DFT results

compound, symmetry, case, experiment, method, remark, result
γ-Si₃N₄, -, "(110) biaxial strain, ε = +0.8%", "Si3N4 (amorphous): electron mass 0.5 m_e (film, approximate value)", r2SCAN meta-GGA, -, me* 0.38 m_0
rhombohedral LiBiO₃, "R3c, no. 161", -, -, DFT (PBEsol), -, volume 11.6 Å³/atom
monoclinic ordered NiGe₀.₂₅Si₀.₇₅, "P2₁, no. 4", -, -, DFT (PBEsol), -, volume 12.1 Å³/atom
rhombohedral ordered In₀.₈Ga₀.₂P₀.₆Sb₀.₄, "R3m, no. 160", "(11-20) biaxial strain, ε∥ = -4.5%, ε⊥ = 0", -, SevenNet-0 (machine-learned potential), -, E(ε) − E(0) 40.74 meV atom⁻¹; mean biaxial stress (tension positive) -5.389 GPa
triclinic Na₄SnO₄, "P-1, no. 2", -, -, PBE0@PBE, -, calculated lowest direct bandgap 4.386 eV
orthorhombic TiFe₃Co₂, "Cmmm, no. 65", "(010) biaxial strain, ε = -2%", -, DFT (PBE), doubtful, lattice parameter along the a axis 3.924 angstrom; b lattice parameter 12.36 angstrom; c-axis length 2.892 angstrom; D_calc 7.892 g/cc; mean distance to the closest neighbouring atom 2.438 angstrom; shortest Co–X distance (X in the first shell) 2.438 angstrom
monoclinic Nb₂ZrN₃, "P2/m, no. 10", -, -, DFT (PBE), -, volume 11.3 Å³/atom
hexagonal PbBi₅, "P-62m, no. 189", under 3 GPa pressure, -, PBE+D3, doubtful, D(E) averaged from about 0.2 eV below to about 0.2 eV above EF 0.532 states/eV per atom